Formula; Functional; Si-Cl bond length in the transition state (breaking bond) [Å]; Imaginary frequency of the transition state (magnitude, rigid slab) [1/cm]; net charge on the adsorbate at the saddle point (Bader partitioning) [e]; ZPE(TS) − ZPE(reactant state) [eV]
SiBrCl3* → SiBrCl2* + Cl* on the Si-terminated TaSi2(10-12) surface; rev-vdW-DF2; 2.17; 89; -0.23; -0.02
reaction SiClF3(a) → SiF3(a) + Cl(a) on IrSi(011), Si termination, b < a < c axis convention; rev-vdW-DF2; 2.17; 110; -0.27; -0.03
SiClCH3* → SiCH3* + Cl* on the Si-terminated CoSi2(111) surface; rev-vdW-DF2; 3.47; 34; -0.37; -0.02
SiCl3CH3* → SiCl2CH3* + Cl* on the Si-terminated NiSi2(111) surface; rev-vdW-DF2; 2.25; 54; -0.50; -0.02